First-principles data

hybrid DFT (HSE06) run on CsRb2Ir3O6 in Cm, no. 8 finished: average O-site bond length (3 nearest neighbors) = 2.094 angstrom
r²SCAN+rVV10 run on W3Te5O in Cm, no. 8 finished: average O-site bond length (3 nearest neighbors) = 2.051 angstrom